DFT results

Task: estimate the Stillinger-Weber (force field) result for ordered Hg0.25Zn0.75S0.5Se0.5 (Pmm2, orthorhombic).
Answer: GH 29.94 GPa, E_Hill 79.26 GPa, Hill-averaged Poisson ratio 0.324, speed of sound (longitudinal, polycrystalline) 4.503 km s⁻¹, shear sound speed (polycrystalline) 2.299 km s⁻¹ and Debye temperature derived from elastic moduli 270.9 K

Q: What does r²SCAN give for CsLiMoO4 (F-43m)?
A: The GH is 13.74 GPa, the E_Hill is 36.64 GPa, the single-crystal elastic constant C11 is 47.07 GPa, the single-crystal elastic constant C12 is 31.42 GPa and the single-crystal elastic constant C44 is 20.02 GPa.

Task: estimate the MACE-MPA-0 (machine-learned potential) result for HfFeB (P-62m, hexagonal).
Answer: GH 121.8 GPa, E_Hill 303.1 GPa, single-crystal elastic constant C11 352.4 GPa, single-crystal elastic constant C12 116.3 GPa, single-crystal elastic constant C13 131.0 GPa and single-crystal elastic constant C33 313.7 GPa

Q: What does r²SCAN give for YPtBi (F-43m, cubic)?
A: The GH is 45.94 GPa, the E_Hill is 119.0 GPa, the single-crystal elastic constant C11 is 157.6 GPa, the single-crystal elastic constant C12 is 66.20 GPa, the single-crystal elastic constant C44 is 46.11 GPa and the Hill-averaged Poisson ratio is 0.295.

Task: estimate the MACE-MPA-0 (machine-learned potential) result for L12 NbZn3 (Pm-3m, cubic).
Answer: GH 88.23 GPa, E_Hill 225.3 GPa, single-crystal elastic constant C11 245.9 GPa, single-crystal elastic constant C12 129.6 GPa, single-crystal elastic constant C44 116.7 GPa and Hill-averaged Poisson ratio 0.277

Task: estimate the MACE-MPA-0 (machine-learned potential) result for Al2NP (P3m1, trigonal).
Answer: GH 54.36 GPa, E_Hill 141.4 GPa, single-crystal elastic constant C11 175.1 GPa, single-crystal elastic constant C12 84.07 GPa, single-crystal elastic constant C13 74.48 GPa and single-crystal elastic constant C33 255.9 GPa

Q: What does PET-OMat-S (machine-learned potential) give for In3Al5Sb8 (Cm)?
A: The GH is 23.46 GPa and the E_Hill is 59.71 GPa.

Task: estimate the PBEsol+D3(BJ) result for ordered In0.5Al0.5P (P3m1, trigonal).
Answer: GH 36.61 GPa, E_Hill 95.04 GPa, single-crystal elastic constant C11 130.6 GPa, single-crystal elastic constant C12 57.04 GPa and single-crystal elastic constant C13 43.07 GPa